First-principles data

An O atom (bonded to 2 In and 2 Zn; 3.78 Å from the defect) at interstitial H (charge -1; as H on metal; nearest metals In at 1.8 Å, Zn at 2.0 Å, Zn at 2.5 Å, Ga at 3.2 Å and Zn at 3.2 Å) in amorphous InGaZnO4 (cooled at 270 K/ps) was studied in r2SCAN (remark: not checked against measurements; a learned potential made the glass; usually not the lowest form at this charge; includes a lasting rearrangement of the glass; without the cell's charged background, about 0.2 eV higher per unit of positive charge; with the core hole its sign may differ), where its O 1s binding energy shift in the initial-state approximation, relative to the O mean in the pristine film equals -0.54 eV and its initial-state O 1s core-level binding energy shift relative to the same atom in the defect-free structure equals 0.04 eV.